DFT results

| formula | functional | energy change in the hop [eV] |
|---|---|---|
| Si(001)/SiO₂ interface (model A, ε = +0.7%) with Si hopping via O-Si⁴⁺-O around site 19 (θ(Si-O-Si) = 144°, 155°) | PET-MAD (a learned potential) | 1.00 |
| boron diffusion along the Si²⁺-O-Si³⁺ bridge (site 19, bond angle 148°) in model B of the SiO₂/Si(001) interface at a strain of +1.5% | PET-MAD (a learned potential) | 0.720 |
| O–Si(IV)–O hopping pathway for arsenic at the interface between Si(110) and SiO₂ at an applied strain of +2.4% (structure C, around site 5, Si–O–Si bridges of 129° and 154°) | HSE06 (VASP, on a learned potential's structure, spin orbit: False) | -0.370 |
| Ge diffusion via the O–Si⁴⁺–O path at the SiO₂/Si(001) interface (model A, around site 16, ∠Si–O–Si = 140° and 162°) | HSE | 1.11 |
| S hopping along Si⁴⁺-O-Al(for Si⁴⁺) in amorphous SiO2, model B (across 2: Si-O-Si 117°) at -2.1% strain with charge -1 | HSE06 (VASP, on a learned potential's structure) | -0.150 |
| P atom diffusing along Si⁰–Si²⁺–O at the interface of SiO₂ with (111)-oriented Si (model A, entry no. 8, Si–Si length 2.41 Å, Si–O–Si angle 130°) | HSE | 1.15 |
| B hopping along Si⁰-Si³⁺-S(for O) at a Si(110)/SiO2 interface, model E (entry 1: Si-Si 2.34 Å, Si-O-Si 115°) at -3.0% strain with charge +1 | HSE06 (VASP, on a learned potential's structure, mesh: 2) | -0.300 |